Computed values

crystal; symmetry; system; theory; remark; result
monoclinic hafnia; P2₁/c, monoclinic; Ni on the Hf site, charge -2, spin 1, about C1 symmetry, nucleus: O with 2 Hf at 1.99 to 2.01 Å and 1 Ni at 2.05 Å, 2.05 Å from the atom with the most spin; HSE06; -; "¹⁷O isotropic hyperfine coupling constant -19.8 MHz; ¹⁷O anisotropic HFCC A_aniso (A∥ = A_iso + 2A_aniso) -5.51 MHz; Voronoi spin population of the atom 0.053 electrons; integrated s spin density inside the atomic PAW sphere 0.005 electrons; p contribution to the site's PAW-sphere spin magnetisation 0.045 electrons"
low quartz (silica); -; Fe on the Si site, charge -1, spin 5/2, about C2 symmetry, nucleus: O with 2 Si at 1.60 to 1.63 Å, 4.03 Å from the atom with the most spin, mean of 2 alike; r2SCAN on HSE06 geometries; in a test radical the isotropic part was over 25% off the all-electron value; "¹⁷O isotropic hyperfine coupling constant -0.41 MHz; ¹⁷O anisotropic HFCC A_aniso (A∥ = A_iso + 2A_aniso) -0.22 MHz"